First-principles data

AgSi (space group Immm) by HSE06 -> density of states within about 0.2 eV of the Fermi level 0.233 states/eV per atom, mean Fermi velocity 7.609 10⁵ m/s
MoNi (space group Pmma) by HSEsol -> density of states within about 0.2 eV of the Fermi level 0.610 states/eV per atom, mean Fermi velocity 4.239 10⁵ m/s
TaRu5Si4 (space group P4/mmm, No. 123), (110) in-plane biaxial strain of +1.5% by HSE06 -> density of states within about 0.2 eV of the Fermi level 0.286 states/eV per atom, mean in-plane stress, positive in tension 4.665 GPa
CuZrGe (space group I4/mmm, No. 139), at the lattice parameters of CuTiGe by HSE06 -> density of states within about 0.2 eV of the Fermi level 0.225 states/eV per atom